First-principles data

- tetragonal La-Th-In compound La5ThIn2 (space group No. 123): r²SCAN theoretical density 7.44 g/cc, decomposition energy ΔEd (compound minus competing phases) 40 meV/atom, crystal binding energy relative to isolated atoms 4.14 eV per atom, DOS at EF 1.40 per eV per atom
- orthorhombic cesium sodium gallium antimonide Cs2NaGaSb2 (space group No. 72): r2SCAN+rVV10 computed bandgap 1.00 eV
- orthorhombic rubidium calcium iodide RbCaI3 (space group No. 62): r2SCAN+rVV10 V/N 40.8 Å³ per atom
- rhombohedral Bi2Sb2Se3 (space group No. 166): r²SCAN V/N 31.2 Å³ per atom
- monoclinic CsF4I2K (space group No. 15): r2SCAN+rVV10 computed direct gap Eg^dir 3.20 eV
- tetragonal STeZn2 (space group No. 122): r²SCAN enthalpy of formation -0.74 eV per atom
- tetragonal Ca2GeLaN (space group No. 123): HSE06 with spin-orbit coupling signed inversion gap at the HSE06 level (positive if normal, negative if inverted) -0.92 eV, HSE06 band gap including spin–orbit coupling 0.00 eV, HSE06 topological band gap 0.00 eV
- trigonal Ba3Ga3O14Si2V (space group No. 150): r²SCAN enthalpy of formation -2.79 eV per atom
- cubic Ba4LiO12Sb3 (space group No. 229): r²SCAN isotopically pure average lattice thermal conductivity at 300 K (r2SCAN, BTE) 2.30 W/(m·K), 4-phonon to total scattering rate ratio for heat-carrying modes (phonon BTE, r2SCAN, 300 K) 18 %
- cubic Cl6Cs2NaSb: r2SCAN with spin-orbit coupling r2SCAN+SOC band gap 3.28 eV
- cubic francium magnesium fluoride FrMgF3 (space group No. 221): HSE computed bandgap 7.82 eV
- hexagonal sodium molybdenum sulfide NaMo3S3 (space group No. 176): r2SCAN+rVV10 V/N 18.8 Å³ per atom
- orthorhombic gold bromide AuBr (space group No. 67): r²SCAN m*_DOS,e 0.64 m_0, electron effective mass in the lightest direction 0.46 m_0, largest principal value of the conduction-band effective mass tensor 1.10 m_0, vertical energy gap from the conduction band edge to the next band up 1.42 eV, valence-band DOS effective mass 0.60 m_0, hole effective mass in the lightest direction 0.33 m_0
- LiYRh4 (space group F-43m): GGA-PBEsol magnetic moment per atom 0.00 μ_B/atom
- rhombohedral lithium copper hydride Li4CuH3 (space group No. 166): r²SCAN energy width ΔE of the transparent range above the lowest plasmon resonance 0.00 eV, hyperbolic bandwidth 1.15 eV, CIELAB chroma 32, CIELAB lightness 64, color coordinate a* 15, CIE b* 28
- Nb6AlTe (space group F4132): r²SCAN V/N 17.9 Å³ per atom